| Formula | Space group | Case | Theory | Specific surface energy [J/m²] |
|---|---|---|---|---|
| Ge2AsTe6 | C2/c | (20-1) surface | r2SCAN+rVV10 | 0.32 |
| AsS2 | P21 | (010) surface | r2SCAN+rVV10 | 0.21 |
| AlAgTe2(211) surface | I-42d | - | r2SCAN+rVV10 | 0.54 |
| TlBe2Zr2(210) surface | P4/mbm | - | r2SCAN meta-GGA | 1.98 |